Relaxed structures from a DFT study of Mg on W's site at the 1/2⟨111⟩ 71° mixed dislocation in W (Im-3m)

They can include metastable forms and reference structures, such as a clean host or a free molecule. Learned potentials proposed many of the starting structures, and made any amorphous part.

The defect in the dipole's cell (MgW608), relaxed in PBEsol with the first 414 atoms held:
609
Lattice="37.532 0 -0.4553 1.2473 31.2353 0.4388 0 0 8.1959" pbc="T T T"
W 36.922 8.81 -0.157
W 33.022 10.916 -0.154
W 36.726 13.341 -0.213
W 25.342 1.913 -0.13
W 33.29 2.059 -0.055
W 29.279 4.149 -0.1
W 21.42 4.219 -0.142
W 37.208 4.397 -0.07
W 25.363 6.362 -0.116
W 33.159 6.452 -0.11
W 17.566 6.561 -0.118
W 29.231 8.595 -0.12
W 21.526 8.669 -0.101
W 25.385 10.83 -0.106
W 17.797 11.057 -0.054
W 37.399 0.061 0.01
W 13.908 8.953 -0.039
W 6.756 9.249 0.12
W 10.371 11.446 0.058
W 6.653 13.708 0.131
W 2.994 11.273 0.212
W 3.523 6.744 0.343
W 3.838 2.419 0.469
W 7.911 0.322 0.568
W 7.907 4.784 0.565
W 15.943 0.062 0.672
W 20.04 2.066 0.737
W 11.978 2.424 0.666
W 35.546 11.012 0.735
W 27.98 1.911 0.811
W 24.043 4.155 0.781
W 31.907 4.207 0.823
W 16.131 4.413 0.751
W 27.957 6.356 0.797
W 20.171 6.474 0.792
W 35.771 6.537 0.798
W 12.288 6.76 0.789
W 24.091 8.611 0.802
W 31.803 8.641 0.783
W 16.423 8.842 0.838
W 27.934 10.818 0.79
W 20.313 10.959 0.836
W 35.968 2.169 0.872
W 12.826 11.303 0.92
W 16.62 13.393 0.892
W 9.076 9.259 1.008
W 9.16 13.718 0.997
W 12.926 15.843 0.955
W 9.161 18.182 1.005
W 5.337 20.39 1.029
W 12.977 20.359 0.983
W 1.452 22.523 1.033
W 9.16 22.655 1.008
W 13.052 24.835 1.013
W 5.264 24.85 1.003
W 1.271 26.945 0.972
W 9.16 27.111 1.008
W 5.193 29.272 0.968
W 13.122 29.267 1.047
W 5.451 11.428 1.072
W 1.678 13.475 1.123
W 5.385 15.907 1.051
W 1.591 18.018 1.079
W 1.912 8.925 1.174
W 2.36 4.516 1.311
W 6.277 6.861 1.318
W 33.258 31.059 1.315
W 2.561 0.18 1.399
W 6.558 2.53 1.437
W 37.383 29.07 1.386
W 10.575 0.283 1.526
W 37.806 20.226 1.523
W 37.581 24.701 1.46
W 14.682 2.297 1.61
W 10.719 4.663 1.593
W 34.229 13.221 1.635
W 37.92 15.684 1.569
W 22.698 1.971 1.667
W 30.627 1.967 1.747
W 26.66 4.128 1.707
W 18.784 4.309 1.671
W 34.549 4.293 1.742
W 22.768 6.404 1.702
W 30.556 6.389 1.712
W 14.949 6.658 1.708
W 26.66 8.584 1.707
W 18.968 8.748 1.732
W 34.368 8.715 1.682
W 30.483 10.849 1.685
W 22.843 10.88 1.731
W 11.452 9.096 1.848
W 15.3 11.17 1.795
W 19.111 13.28 1.779
W 15.421 15.735 1.838
W 7.911 11.514 1.931
W 11.654 13.638 1.864
W 7.902 15.95 1.929
W 11.69 18.141 1.892
W 15.507 20.279 1.878
W 7.886 20.421 1.924
W 4.017 22.598 1.932
W 11.729 22.629 1.912
W 15.649 24.765 1.923
W 7.863 24.883 1.917
W 3.912 27.032 1.891
W 11.777 27.084 1.933
W 7.839 29.327 1.903
W 4.376 9.074 2.019
W 4.16 13.613 1.998
W 4.102 18.114 1.963
W 15.78 29.173 1.978
W 19.877 31.177 2.043
W 0.517 11.131 2.072
W 0.861 6.637 2.158
W 35.952 31.177 2.249
W 5.245 0.282 2.342
W 1.129 2.289 2.257
W 5.096 4.655 2.27
W 9.261 2.533 2.429
W 13.256 0.18 2.469
W 17.369 2.176 2.541
W 9.531 6.867 2.54
W 36.726 13.341 2.519
W 25.342 1.913 2.602
W 29.279 4.149 2.632
W 21.42 4.219 2.59
W 13.451 4.529 2.555
W 25.363 6.362 2.616
W 33.159 6.452 2.622
W 17.566 6.561 2.614
W 29.231 8.595 2.612
W 21.526 8.669 2.631
W 36.922 8.81 2.575
W 25.385 10.83 2.626
W 33.022 10.916 2.578
W 37.399 0.061 2.742
W 33.29 2.059 2.677
W 37.208 4.397 2.662
W 13.908 8.953 2.693
W 17.797 11.057 2.678
W 14.137 13.515 2.74
W 10.371 11.446 2.79
W 10.42 15.925 2.807
W 14.206 18.062 2.78
W 6.628 18.173 2.849
W 10.435 20.409 2.82
W 6.588 22.644 2.835
W 14.294 22.57 2.815
W 2.66 24.786 2.824
W 10.456 24.877 2.831
W 6.541 27.09 2.815
W 2.529 29.18 2.769
W 10.478 29.326 2.844
W 6.756 9.249 2.852
W 2.994 11.273 2.944
W 6.653 13.708 2.863
W 2.88 15.809 2.904
W 2.798 20.323 2.869
W 14.401 27.02 2.856
W 3.523 6.744 3.075
W 3.838 2.419 3.201
W 7.911 0.322 3.3
W 7.907 4.784 3.297
W 15.943 0.062 3.404
W 11.978 2.424 3.398
W 27.98 1.911 3.543
W 20.04 2.066 3.469
W 24.043 4.155 3.513
W 16.131 4.413 3.483
W 27.957 6.356 3.529
W 20.171 6.474 3.524
W 35.771 6.537 3.53
W 12.288 6.76 3.521
W 24.091 8.611 3.534
W 31.803 8.641 3.515
W 27.934 10.818 3.522
W 35.546 11.012 3.467
W 35.968 2.169 3.604
W 31.907 4.207 3.555
W 16.423 8.842 3.57
W 20.313 10.959 3.568
W 16.62 13.393 3.624
W 9.076 9.259 3.741
W 12.826 11.303 3.652
W 9.16 13.718 3.729
W 12.926 15.843 3.687
W 9.161 18.182 3.737
W 12.977 20.359 3.715
W 9.16 22.655 3.74
W 13.052 24.835 3.745
W 5.264 24.85 3.735
W 1.271 26.945 3.704
W 9.16 27.111 3.74
W 5.193 29.272 3.7
W 5.451 11.428 3.804
W 5.385 15.907 3.783
W 1.591 18.018 3.811
W 5.337 20.39 3.761
W 1.452 22.523 3.765
W 13.122 29.267 3.779
W 1.912 8.925 3.906
W 1.678 13.475 3.855
W 2.36 4.516 4.043
W 6.277 6.861 4.05
W 33.258 31.059 4.047
W 2.561 0.18 4.131
W 37.383 29.07 4.118
W 6.558 2.53 4.169
W 37.581 24.701 4.192
W 10.576 0.283 4.258
W 14.682 2.297 4.342
W 10.719 4.663 4.325
W 37.92 15.684 4.301
W 37.806 20.226 4.255
W 22.698 1.971 4.399
W 26.66 4.128 4.439
W 18.784 4.309 4.403
W 22.768 6.404 4.434
W 30.556 6.389 4.444
W 14.949 6.658 4.44
W 26.66 8.584 4.439
W 34.368 8.715 4.414
W 30.483 10.849 4.417
W 34.229 13.221 4.367
W 30.627 1.967 4.479
W 34.549 4.293 4.474
W 18.968 8.748 4.464
W 22.843 10.88 4.463
W 15.3 11.17 4.526
W 19.111 13.28 4.511
W 11.452 9.096 4.58
W 11.655 13.638 4.596
W 15.421 15.735 4.57
W 11.69 18.141 4.624
W 15.507 20.279 4.61
W 11.729 22.629 4.644
W 7.863 24.883 4.649
W 3.912 27.032 4.623
W 7.839 29.327 4.635
W 7.911 11.514 4.663
W 4.16 13.613 4.73
W 7.902 15.95 4.661
W 4.102 18.114 4.695
W 7.886 20.421 4.656
W 4.017 22.598 4.664
W 15.649 24.765 4.655
W 11.777 27.084 4.665
W 15.78 29.173 4.71
W 4.376 9.074 4.751
W 0.517 11.131 4.804
W 19.877 31.177 4.775
W 0.861 6.637 4.89
W 1.129 2.289 4.989
W 5.096 4.655 5.002
W 35.952 31.177 4.981
W 5.245 0.282 5.074
W 13.256 0.18 5.201
W 9.261 2.533 5.161
W 25.342 1.913 5.334
W 17.369 2.176 5.273
W 21.42 4.219 5.322
W 13.451 4.529 5.287
W 25.363 6.362 5.348
W 17.566 6.561 5.346
W 9.53 6.866 5.272
W 29.231 8.595 5.344
W 36.922 8.81 5.307
W 33.022 10.916 5.31
W 36.726 13.341 5.251
W 33.29 2.059 5.409
W 29.279 4.149 5.364
W 37.207 4.397 5.394
W 33.159 6.452 5.354
W 21.526 8.669 5.363
W 13.908 8.953 5.425
W 25.385 10.83 5.358
W 17.797 11.057 5.41
W 37.399 0.061 5.474
W 10.371 11.446 5.522
W 14.137 13.515 5.472
W 10.42 15.925 5.539
W 14.206 18.062 5.511
W 14.294 22.57 5.547
W 6.541 27.09 5.547
W 2.529 29.18 5.501
W 6.756 9.249 5.584
W 6.653 13.708 5.595
W 2.88 15.809 5.636
W 6.628 18.173 5.581
W 2.798 20.323 5.601
W 10.435 20.409 5.552
W 6.588 22.644 5.567
W 2.66 24.786 5.556
W 10.456 24.877 5.563
W 14.401 27.02 5.588
W 10.478 29.326 5.576
W 2.994 11.273 5.676
W 3.523 6.744 5.807
W 3.838 2.419 5.933
W 7.911 0.322 6.032
W 7.907 4.784 6.029
W 15.943 0.062 6.136
W 11.978 2.424 6.13
W 20.04 2.066 6.201
W 24.043 4.155 6.245
W 16.131 4.413 6.215
W 31.803 8.641 6.246
W 35.546 11.012 6.199
W 27.98 1.911 6.275
W 35.968 2.169 6.336
W 31.907 4.207 6.287
W 27.957 6.356 6.261
W 20.171 6.474 6.256
W 35.771 6.537 6.262
W 12.288 6.76 6.253
W 24.091 8.611 6.266
W 16.423 8.842 6.302
W 27.934 10.818 6.254
W 20.313 10.959 6.3
W 12.826 11.303 6.384
W 16.62 13.393 6.356
W 12.926 15.843 6.419
W 12.977 20.359 6.447
W 1.271 26.945 6.436
W 5.193 29.272 6.432
W 9.076 9.26 6.472
W 5.451 11.428 6.536
W 9.16 13.718 6.46
W 5.385 15.907 6.515
W 1.591 18.018 6.543
W 9.161 18.182 6.469
W 5.337 20.39 6.493
W 1.452 22.523 6.497
W 9.16 22.655 6.472
W 13.052 24.835 6.477
W 5.264 24.85 6.467
W 9.16 27.111 6.472
W 13.122 29.267 6.511
W 1.912 8.925 6.638
W 1.678 13.475 6.587
W 2.36 4.516 6.775
W 6.277 6.861 6.782
W 33.258 31.059 6.779
W 2.561 0.18 6.863
W 6.558 2.53 6.901
W 37.581 24.701 6.924
W 37.383 29.07 6.85
W 10.575 0.283 6.99
W 37.92 15.684 7.033
W 37.806 20.226 6.987
W 22.698 1.971 7.132
W 14.682 2.297 7.074
W 18.784 4.309 7.135
W 10.719 4.663 7.057
W 34.368 8.715 7.146
W 30.483 10.849 7.149
W 34.229 13.221 7.099
W 30.627 1.967 7.211
W 26.66 4.128 7.171
W 34.549 4.293 7.206
W 22.768 6.404 7.166
W 30.556 6.389 7.176
W 14.949 6.658 7.172
W 26.66 8.584 7.171
W 18.968 8.748 7.196
W 22.843 10.88 7.195
W 19.111 13.28 7.243
W 11.452 9.096 7.312
W 15.3 11.17 7.259
W 11.654 13.638 7.328
W 15.421 15.735 7.302
W 15.507 20.279 7.342
W 7.911 11.514 7.395
W 7.902 15.95 7.393
W 4.102 18.114 7.427
W 11.69 18.141 7.356
W 7.886 20.421 7.388
W 4.017 22.598 7.396
W 11.729 22.629 7.376
W 15.649 24.765 7.387
W 7.863 24.883 7.381
W 3.912 27.032 7.355
W 11.777 27.084 7.397
W 15.78 29.173 7.442
W 7.839 29.327 7.367
W 4.376 9.074 7.483
W 0.517 11.131 7.536
W 4.16 13.613 7.462
W 19.877 31.177 7.507
W 0.861 6.637 7.622
W 1.129 2.289 7.721
W 5.096 4.655 7.734
W 35.952 31.177 7.713
W 5.245 0.282 7.806
W 13.256 0.18 7.933
W 9.261 2.532 7.893
W 17.369 2.176 8.005
W 13.451 4.529 8.019
W 9.531 6.866 8.004
W 14.137 13.515 8.204
W 14.206 18.062 8.244
W 2.529 29.18 8.234
W 10.42 15.925 8.271
W 6.628 18.173 8.313
W 2.798 20.323 8.333
W 10.435 20.409 8.284
W 6.588 22.644 8.299
W 14.294 22.57 8.279
W 2.66 24.786 8.288
W 10.456 24.877 8.295
W 14.401 27.02 8.32
W 6.541 27.09 8.279
W 10.478 29.326 8.308
W 2.88 15.809 8.368
W 29.192 13.066 -0.136
W 21.614 13.177 -0.066
W 26.312 24.379 0.218
W 22.376 26.704 0.157
W 22.565 31.058 0.245
W 26.559 28.704 0.286
W 30.722 26.584 0.445
W 30.575 30.957 0.372
W 34.69 28.949 0.457
W 35.303 20.108 0.642
W 34.958 24.602 0.555
W 35.432 15.554 0.688
W 31.659 17.629 0.717
W 31.432 22.166 0.69
W 24.13 13.097 0.821
W 31.718 13.126 0.75
W 27.919 15.289 0.786
W 24.169 17.602 0.845
W 27.894 19.747 0.769
W 24.396 22.132 0.847
W 20.399 15.504 0.875
W 16.709 17.959 0.934
W 20.523 20.07 0.919
W 16.853 22.491 0.982
W 20.879 24.578 1.005
W 17.038 26.93 1.043
W 25.101 26.575 1.119
W 21.14 28.941 1.105
W 25.245 30.957 1.189
W 29.262 28.709 1.279
W 29.51 24.381 1.392
W 33.457 26.721 1.402
W 33.907 22.315 1.542
W 34.141 17.764 1.591
W 30.366 19.809 1.642
W 26.659 13.059 1.709
W 30.435 15.333 1.663
W 26.665 17.522 1.717
W 26.749 22.003 1.703
W 22.894 15.394 1.759
W 19.203 17.846 1.822
W 22.992 19.935 1.795
W 19.399 22.396 1.875
W 23.532 24.477 1.928
W 19.693 26.824 1.963
W 23.844 28.812 2.051
W 27.909 30.917 2.146
W 27.911 26.465 2.153
W 31.981 28.82 2.245
W 36.143 26.841 2.329
W 36.428 22.428 2.415
W 32.29 24.491 2.37
W 32.94 15.43 2.54
W 36.626 17.897 2.472
W 32.822 19.97 2.499
W 29.191 13.065 2.596
W 25.399 15.314 2.636
W 29.163 17.537 2.58
W 29.062 21.981 2.6
W 21.614 13.177 2.666
W 17.91 15.62 2.723
W 21.687 17.722 2.702
W 25.448 19.79 2.654
W 18.023 20.182 2.767
W 21.921 22.284 2.75
W 18.256 24.679 2.83
W 26.296 24.394 2.929
W 22.374 26.707 2.891
W 18.453 29.062 2.905
W 26.558 28.708 3.019
W 22.565 31.058 2.977
W 30.575 30.958 3.104
W 30.72 26.58 3.175
W 34.69 28.949 3.189
W 34.957 24.603 3.288
W 35.432 15.554 3.421
W 31.657 17.627 3.45
W 35.303 20.107 3.375
W 31.433 22.166 3.43
W 31.717 13.126 3.483
W 27.92 15.289 3.519
W 27.909 19.724 3.515
W 24.131 13.097 3.554
W 20.399 15.504 3.608
W 24.17 17.606 3.58
W 24.367 22.139 3.588
W 16.71 17.959 3.667
W 20.522 20.071 3.653
W 16.855 22.491 3.715
W 20.876 24.577 3.74
W 17.038 26.929 3.775
W 21.139 28.941 3.837
W 25.107 26.574 3.861
W 25.245 30.957 3.921
W 29.261 28.709 4.01
W 29.53 24.379 4.126
W 33.458 26.722 4.134
W 34.14 17.764 4.322
W 33.906 22.313 4.27
W 26.659 13.058 4.44
W 30.436 15.331 4.393
W 26.658 17.518 4.445
W 30.369 19.813 4.373
W 26.738 21.981 4.408
W 22.894 15.395 4.489
W 22.995 19.929 4.522
W 19.202 17.847 4.553
W 19.397 22.396 4.606
W 23.537 24.48 4.656
W 19.692 26.824 4.695
W 23.842 28.814 4.783
W 27.915 26.455 4.888
W 27.91 30.916 4.879
W 31.98 28.82 4.976
W 36.429 22.429 5.148
W 32.294 24.494 5.102
W 36.144 26.841 5.062
W 36.626 17.897 5.204
W 32.822 19.968 5.233
W 29.192 13.066 5.329
W 32.94 15.431 5.273
W 29.163 17.533 5.315
W 29.038 21.991 5.348
W 21.614 13.178 5.399
W 25.4 15.314 5.369
W 21.685 17.723 5.436
W 25.459 19.809 5.401
W 17.91 15.62 5.455
W 18.023 20.183 5.5
W 21.923 22.285 5.488
W 26.311 24.337 5.649
W 18.256 24.678 5.564
W 22.377 26.706 5.625
W 18.452 29.062 5.637
W 22.564 31.059 5.71
W 26.56 28.705 5.751
W 30.575 30.957 5.836
W 30.727 26.586 5.906
W 34.69 28.949 5.92
W 34.957 24.601 6.02
W 35.302 20.108 6.106
W 31.718 13.125 6.215
W 27.919 15.29 6.249
W 35.432 15.554 6.153
W 31.657 17.631 6.181
W 27.915 19.713 6.244
W 31.437 22.168 6.152
W 24.13 13.098 6.286
W 20.399 15.504 6.34
W 24.166 17.598 6.307
W 24.357 22.14 6.313
W 16.71 17.96 6.399
W 20.524 20.071 6.383
W 16.852 22.491 6.447
W 20.878 24.578 6.47
W 17.038 26.929 6.507
W 25.109 26.566 6.585
W 21.14 28.941 6.569
W 29.261 28.708 6.743
W 25.245 30.956 6.653
W 29.554 24.382 6.856
W 33.46 26.722 6.866
W 33.901 22.314 7.004
W 30.434 15.335 7.125
W 34.141 17.764 7.055
W 30.365 19.818 7.109
Mg 26.746 21.994 7.143
W 26.659 13.058 7.173
W 22.895 15.396 7.223
W 26.661 17.517 7.18
W 19.202 17.847 7.285
W 22.994 19.934 7.255
W 19.403 22.397 7.338
W 23.546 24.471 7.389
W 19.693 26.825 7.427
W 23.844 28.813 7.514
W 27.918 26.455 7.614
W 27.909 30.917 7.611
W 31.981 28.82 7.709
W 32.295 24.494 7.837
W 36.144 26.841 7.794
W 36.626 17.898 7.936
W 36.43 22.428 7.879
W 32.939 15.431 8.005
W 29.167 17.532 8.05
W 32.822 19.968 7.965
W 25.401 15.315 8.102
W 25.441 19.78 8.123
W 29.077 22.001 8.073
W 17.91 15.62 8.187
W 21.686 17.725 8.167
W 18.025 20.183 8.232
W 21.917 22.284 8.221
W 18.256 24.677 8.295
W 18.452 29.062 8.369
